Simulation summary

amorphous Nb2O5, reaction Nb-O + H2O → Nb-OH + H-O of one molecule with one Nb-O bond, at one 2.05 Å bond picked as typical, with the attacked Nb bonded to 7 O, and the leaving O to 2 Nb at an angle of 110° to the bond, before the molecule comes
functional: r2SCAN+rVV10
remark: a learned potential made the glass
q_Bader(attacked Nb): 2.85 e
Bader charge on the leaving O atom: -1.05 e